Calculated properties

According to r2SCAN+rVV10, Mo(C6H6)2 adsorbed on a full inhibitor layer of (dimethylamino)trimethylsilane (bound by SiMe3(NMe2) + H* → SiC3H9* + C2H7N; 2.7 per nm²), less one molecule per cell, on amorphous Al₂O₃ with 7.2 OH/nm² (1.11 nm² cell) (remark: one patch of a glass that a learned potential made; the slab has a lower form) has a shortest distance from the molecule's C to the surface's Al of 2.94 Å, a height of the precursor's Mo above the undisturbed layer's top heavy atom of -0.2 Å and a net Bader charge of the adsorbed molecule of 0.04 e.
At the optB88-vdW//r2SCAN+rVV10 level, an inhibitor layer of trimethylamine (bound by NMe3 → C3H8N* + ½ H2) on bare Ru(0001) (1.57 nm² cell) (remark: r2SCAN+rVV10 missed its lab check on layers' densities and losses) shows a saturation coverage (until sites run out or further molecules gain over 1.1 eV less than the first) of 3.2 molecules per nm².